According to r2SCAN, InBi (P-6m2) has a D(E) averaged from about 0.2 eV below to about 0.2 eV above EF of 0.493 states/eV per atom and a Fermi velocity averaged over the Fermi surface of 11.08 10⁵ m/s.

At the r2SCAN level, a substitutional N impurity at the Te site in tetragonal Zr5Te4 (I4/m, no. 87) (1 of 12 replaced) shows an a-axis lattice constant of 10.93 angstrom, a c-axis length of 3.786 angstrom, a doped-site bond distance d_avg, averaged over the 6 nearest neighbours of 2.501 angstrom and a relative variation of the volume per atom of -1.281 %.

At the HSE06 level, a substitutional In impurity at the Ag site in monoclinic AgCuAu2Sn2 (C2/m, no. 12) (1 of 6 replaced) shows a substitution energy of 0.2 eV.

According to mBEEF, a substitutional Au impurity at the Pd site (site 3 of 4) in tetragonal CaMg2Pd9 (P4/mmm, no. 123) (1 of 18 replaced) has a D(E) averaged from about 0.4 eV below to about 0.4 eV above EF of 0.760 states/eV per atom.

At the HSE06 level, orthorhombic CsK2CdF5 (Immm, no. 71) shows a formation energy from the elements of -2.7 eV per atom.

At the HISS level, the (11-20) surface plane of rhombohedral NiF3 (R-3, no. 148) (7.2 Å thick layer) (remark: doubtful: it includes the strain energy of another functional's geometry) shows a γ_surf of 0.1 J m⁻².

At the HSEsol+SOC level, the (11-20) surface plane of rhombohedral TaNb2C2 (R-3m, no. 166) (6.3 Å thick layer) shows a D(E) averaged from about 0.2 eV below to about 0.2 eV above EF of 0.468 states/eV per atom.

According to mTASK, a substitutional Mg impurity at the Li site in tetragonal Li2SrSnSe4 (I-42m, no. 121) (1 of 8 replaced) has a theoretical maximum bandgap in the neighbourhood of the Fermi energy of 2.682 eV and a theoretical E_LUMO − E_HOMO of 0.000 eV.

At the mBEEF level, a neutral Te-on-Se antisite in Ag2CdSiSeTe3 (Cm) (32-atom cell, from the pure elements) (remark: doubtful: it includes the strain energy of another functional's geometry) shows an E_f of 0.3 eV.

According to HSE06, a neutral H interstitial defect in rhombohedral MnB2TiO6 (R-3, no. 148) (40 atoms per supercell) has a theoretical maximum bandgap in the neighbourhood of the Fermi energy of 1.356 eV, a theoretical E_LUMO − E_HOMO of 1.149 eV, a total spin magnetic moment of the cell of 21 μB and a maximum atom-resolved spin moment of 4.460 μB.

According to mBEEF, La4Ce2CoSn2 (Amm2) (remark: doubtful: it includes the strain energy of another functional's geometry) has a mixing energy relative to La6CoSn2 and Ce6CoSn2 in the P-62m structure of 8.907 meV per atom.

According to LDA, a neutral Se monovacancy (site 6 of 7) in rhombohedral CdZn6Se7 (R3m, no. 160) (42 atoms per supercell) has a theoretical maximum bandgap in the neighbourhood of the Fermi energy of 0.912 eV and a theoretical E_LUMO − E_HOMO of 0.912 eV.